1. C11H13Br2N3Ni (P-1): r2SCAN+rVV10 N 2p PDOS per atom integrated over occupied states 3.3, mean energy of the filled nitrogen 2p states measured from the valence band edge -5.36 eV, H 1s PDOS per atom integrated over occupied states 0.7, mean energy of the filled hydrogen 1s states measured from the valence band edge -5.59 eV, Ni 3d PDOS per atom integrated over occupied states 8.3, mean energy of the filled nickel 3d states measured from the valence band edge -1.98 eV
2. Li2AgPuCl8 (P-1): r2SCAN+U theoretical smallest direct gap 0.60 eV, theoretical fundamental gap including spin–orbit effects 0.53 eV
3. La8Co3Ag2 (P2/m): DFT (r2SCAN) worst-axis resistivity scaling figure of merit ρ0 × λ 44.6 ×10⁻¹⁶ Ω m²
4. potassium chlorosulfate (Pnma): DFT (r2SCAN) ΔE_hull 0.0 meV atom⁻¹, E_coh 3.88 eV per atom, density ρ 2.37 g/cm3